DFT results

At the r²SCAN+rVV10 and r²SCAN level, Ba3Al2P4 (Pnma) shows a position of the strongest Raman peak of 97 cm⁻¹, a percentage of the total Raman spectral area in the strongest line of 13, a scattering efficiency of the most intense Raman band of 460 ×10⁻⁹ per cm per sr, a combined scattering efficiency of all Raman-active modes of 3600 ×10⁻⁹ per cm per sr and an average electronic dielectric constant of 7.83.
At the r²SCAN+rVV10 and r²SCAN level, Zn2TeSe (P-4m2, No. 115) shows a position of the strongest Raman peak of 191 cm⁻¹, a percentage of the total Raman spectral area in the strongest line of 80, a scattering efficiency of the most intense Raman band of 230 ×10⁻⁹ per cm per sr, a combined scattering efficiency of all Raman-active modes of 280 ×10⁻⁹ per cm per sr and an average electronic dielectric constant of 7.18.